Simulation summary

An O atom (bonded to 1 In and 2 Ga; 3.01 Å from the defect) at interstitial H (charge -1; as a hydroxyl; nearest metals Ga at 2.1 Å, Ga at 2.3 Å, In at 2.4 Å, Zn at 2.7 Å and Zn at 3.2 Å) in a-InGaZnO (In:Ga:Zn = 2:3:1) was studied in HSE06 on r2SCAN geometries (remark: such values missed their lab check; a learned potential made the glass; the structure isn't a minimum in HSE06; metals trap two of the electrons, and in HSE06 such forms are almost never as stable as charge +1), where its ¹⁷O quadrupolar coupling constant C_Q equals 6.17 MHz.
An O atom (bonded to 2 In and 1 Ga; 3.58 Å from the defect) at an O vacancy (charge 0; the missing O was bonded to 1 In and 2 Ga; nearest metals Ga at 1.5 Å, Ga at 1.7 Å, In at 2.7 Å, Ga at 3.3 Å and Zn at 3.6 Å) in amorphous In-Ga-Zn oxide (In:Ga:Zn = 3:2:1) was studied in LAK on r2SCAN geometries (remark: such values missed their lab check; a learned potential made the glass), where its ¹⁷O quadrupolar coupling constant C_Q equals 3.96 MHz.
Within HSE06 on r2SCAN geometries, an O atom (bonded to 2 In and 1 Zn; 3.64 Å from the defect) at an O vacancy with one H 2.3 Å away (charge -1; as H on metal; the missing O was bonded to 2 In and 1 Ga; the metals nearest to the vacant site are Ga at 1.4 Å, In at 1.8 Å, In at 2.2 Å, Ga at 3.3 Å and Zn at 3.5 Å) in a-InGaZnO4 model prepared by cooling at 3 K/ps (remark: such values missed their lab check; a learned potential made the glass; metals trap two of the electrons, and in HSE06 such forms are almost never as stable as charge +1) is found to have a ¹⁷O quadrupolar coupling constant C_Q of 4.57 MHz.
Within DFT-r2SCAN, an O atom (bonded to 2 In and 1 Ga; 3.63 Å from the defect) at an O vacancy (charge 0; the missing O was bonded to 1 In and 2 Ga; nearest metals Ga at 1.3 Å, Ga at 1.8 Å, In at 2.4 Å, Ga at 3.3 Å and Ga at 3.6 Å) in In-Ga-O in the amorphous phase (In:Ga at. ratio 1:5) (remark: such values missed their lab check; a learned potential made the glass) is found to have a ¹⁷O quadrupolar coupling constant C_Q of 6.45 MHz and a η (EFG) of 0.34.
An O atom (bonded to 1 Ga and 3 Zn; 2.75 Å from the defect) at an O vacancy (charge 0; the missing O was bonded to 2 Ga and 1 Zn; nearest metals Zn at 1.5 Å, Ga at 1.8 Å, Ga at 2.1 Å, Zn at 3.1 Å and Zn at 3.3 Å) in a-InGaZnO (In:Ga:Zn = 1:1:2) was studied in DFT-r2SCAN (remark: such values missed their lab check; a learned potential made the glass; includes a lasting rearrangement of the glass; the sign means little, as η is near 1), where its ¹⁷O quadrupolar coupling constant C_Q equals -2.93 MHz and its η (EFG) equals 0.92.
Within HSE06 on r2SCAN geometries, an O atom (bonded to 1 Ga and 3 Zn at 1.90 to 2.23 Å) in Ga-Zn-O in the amorphous phase (Ga:Zn at. ratio 1:2) (no defects, quench #6) (remark: such values missed their lab check; a learned potential made the glass) is found to have a ¹⁷O quadrupolar coupling constant C_Q of -2.47 MHz.
An O atom (bonded to 2 In, 1 Ga and 1 Zn; 3.08 Å from the defect) at an O vacancy holding one H (charge -1; as H on metal; the missing O was bonded to 2 In and 1 Ga; nearest metals In at 1.9 Å, Ga at 1.9 Å, In at 2.4 Å, Zn at 2.6 Å and Zn at 3.3 Å) in a-InGaZnO (In:Ga:Zn = 2:1:3) was studied in DFT-r2SCAN (remark: such values missed their lab check; a learned potential made the glass; it may ionize in a larger cell; metals trap two of the electrons, and in HSE06 such forms are almost never as stable as charge +1), where its ¹⁷O quadrupolar coupling constant C_Q equals 3.72 MHz and its η (EFG) equals 0.88.
Within HSE06 on r2SCAN geometries, an O atom (bonded to 2 Ga and 1 Zn at 1.81 to 1.94 Å) in Ga-Zn-O in the amorphous phase (Ga:Zn at. ratio 1:1) (no defects, quench #3) (remark: such values missed their lab check; a learned potential made the glass) is found to have a ¹⁷O quadrupolar coupling constant C_Q of -4.67 MHz.
An O atom (bonded to 4 Zn; 3.15 Å from the defect) at an O vacancy (charge +2; the missing O was bonded to 1 Ga and 2 Zn; nearest metals Zn at 2.2 Å, Zn at 2.3 Å, Ga at 2.7 Å, Ga at 3.1 Å and Zn at 3.3 Å) in amorphous Ga-Zn oxide (Ga:Zn = 1:5) was studied in LAK on r2SCAN geometries (remark: such values missed their lab check; a learned potential made the glass; includes a lasting rearrangement of the glass), where its ¹⁷O quadrupolar coupling constant C_Q equals -2.00 MHz.
Within DFT-r2SCAN, an O atom (bonded to 2 In and 2 Ga at 1.87 to 2.36 Å) in In-Ga-O in the amorphous phase (In:Ga at. ratio 1:2) (no defects, quench #6) (remark: such values missed their lab check; a learned potential made the glass) is found to have a ¹⁷O quadrupolar coupling constant C_Q of -2.56 MHz and a η (EFG) of 0.20.
An O atom (bonded to 3 In; 3.90 Å from the defect) at interstitial H (charge -1; as a hydroxyl; nearest metals Ga at 2.3 Å, In at 2.7 Å, In at 2.8 Å, In at 2.9 Å and In at 3.1 Å) in In-Ga-O in the amorphous phase (In:Ga at. ratio 3:1) was studied in LAK on r2SCAN geometries (remark: such values missed their lab check; a learned potential made the glass; metals trap two of the electrons, and in HSE06 such forms are almost never as stable as charge +1; includes a lasting rearrangement of the glass), where its ¹⁷O quadrupolar coupling constant C_Q equals -3.14 MHz.
Within LAK on r2SCAN geometries, an O atom (bonded to 1 In, 2 Ga and 1 Zn; 2.77 Å from the defect) at interstitial H (charge -1; as H on metal; nearest metals Ga at 1.6 Å, Ga at 1.8 Å, Zn at 2.8 Å, Ga at 3.1 Å and In at 3.2 Å) in a-InGaZnO (In:Ga:Zn = 1:4:1) (remark: such values missed their lab check; a learned potential made the glass; usually not the lowest form at this charge; the sign means little, as η is near 1) is found to have a ¹⁷O quadrupolar coupling constant C_Q of 1.86 MHz.
An O atom (bonded to 3 Ga; 3.06 Å from the defect) at an O vacancy holding one H (charge -1; as H on metal; the missing O was bonded to 3 Ga; nearest metals Ga at 1.4 Å, Ga at 1.7 Å, Ga at 2.1 Å, Ga at 3.1 Å and Ga at 3.5 Å) in amorphous Ga2O3 was studied in DFT-r2SCAN (remark: such values missed their lab check; a learned potential made the glass; metals trap two of the electrons), where its ¹⁷O quadrupolar coupling constant C_Q equals 5.29 MHz and its η (EFG) equals 0.83.
An O atom (bonded to 2 In and 2 Ga; 2.65 Å from the defect) at interstitial H (charge +1; as a hydroxyl; nearest metals In at 2.5 Å, Ga at 2.5 Å, Ga at 2.7 Å, Ga at 3.1 Å and Ga at 3.1 Å) in In-Ga-O in the amorphous phase (In:Ga at. ratio 1:1) was studied in LAK on r2SCAN geometries (remark: such values missed their lab check; a learned potential made the glass; includes a lasting rearrangement of the glass; the sign means little, as η is near 1), where its ¹⁷O quadrupolar coupling constant C_Q equals -2.69 MHz.
Within LAK on r2SCAN geometries, an O atom (bonded to 3 In and 1 Ga; 3.67 Å from the defect) at an O vacancy with one H 2.1 Å away (charge -1; as H on metal; the missing O was bonded to 3 In and 1 Zn; the metals nearest to the vacant site are Zn at 1.7 Å, In at 1.7 Å, In at 2.1 Å, In at 2.6 Å and Zn at 3.6 Å) in amorphous In-Ga-Zn oxide (In:Ga:Zn = 2:1:2) (remark: such values missed their lab check; a learned potential made the glass; it may ionize in a larger cell; metals trap two of the electrons, and in HSE06 such forms are almost never as stable as charge +1) is found to have a ¹⁷O quadrupolar coupling constant C_Q of -1.77 MHz.
Within DFT-r2SCAN, an O atom (bonded to 3 In and 1 Ga; 2.82 Å from the defect) at interstitial H (charge -1; as H on metal; nearest metals In at 1.9 Å, In at 1.9 Å, Ga at 2.6 Å, In at 3.2 Å and Ga at 3.3 Å) in amorphous In-Ga oxide (In:Ga = 2:1) (remark: such values missed their lab check; a learned potential made the glass; usually not the lowest form at this charge; includes a lasting rearrangement of the glass) is found to have a ¹⁷O quadrupolar coupling constant C_Q of 3.04 MHz and a η (EFG) of 0.34.